Simulation summary

Within PBE+D3(BJ), a sheet of InS (space group P63/mmc) (2 layers) is found to have an electron affinity (EA) of 4.69 eV.

As measured, MgO (Fm-3m) has an electron affinity of 0.85 eV. The (110) surface of MgO (space group Fm-3m) (9.0 Å film) was studied in HSE06@PBE, where its electron affinity (EA) equals 2.41 eV.

Within HSE06@PBE, the (010) surface of SnSiO4 (space group Cmmm) (9.7 Å film) is found to have an electron affinity (EA) of 5.26 eV.

Within DFT-PBE, the (1 0 0) surface of HfZrO₄ (hafnium zirconate) (space group #4) (15.1 Å thick) is found to have an electron affinity (EA) of 3.67 eV.